Simulation summary

1. CsRbAg₆Te₄ (space group C2/m, #12), -0.8% uniaxial deformation along [001]: DFT (r2SCAN) CBM effective mass 0.68 m₀